DFT results

crystal, case, theory, remark, lowest-formation-energy charge state across the whole amorphous In3GaZn2O8 band gap [e]
gallium on the aluminum site near the interface of a-Al2O3 on a-In3GaZn2O8, "2.3 Å from interface 2 in a-Al2O3, coordinated by 4 O", HSE06, one site in one model; shallow levels aren't counted, 0.00
regular In atom (as a self-trapping site) near the interface of amorphous HfO2 on amorphous In3GaZn2O8, "3.1 Å from interface 1 in a-In3GaZn2O8, coordinated by 5 O", TASK, one site in one model; shallow levels aren't counted, 0.00